## monoclinic Zn₃HgS₂Se₂ (space group Pm, No. 6), uniaxially strained by +2% along [100]
r²SCAN results
calculated band gap: 1.16 eV